First-principles data

Formula & Symmetry & System & Theory & Result \\
\hline
Mo$_{3}$OsPt$_{2}$ & No. 11 & - & r2SCAN meta-GGA & magnetic moment 0.00 μB per atom \\
Na$_{20}$Ag$_{4}$Ge$_{7}$TeSe$_{28}$ & No. 1 & - & HSEsol & calculated band gap 2.07 eV \\
Pb3Se2S & Pnma & - & r2SCAN+rVV10 & theoretical density 8.02 g cm⁻³; energy relative to competing phases 4 meV per atom; energy of cohesion 3.63 eV per atom \\
AgNi$_{2}$AlO$_{6}$(001) surface & No. 12 & no spin & r2SCAN meta-GGA & surface energy per unit area 0.58 J/m² \\